DFT results

Compound; Theory; Remark; Reaction energy with each species adsorbed separately [eV]
surface reaction SiCl2(CH3)2_ads → SiCl2CH3_ads + CH3_ads over Cu(111); optB88-vdW//rev-vdW-DF2; not checked against measurements; 0.63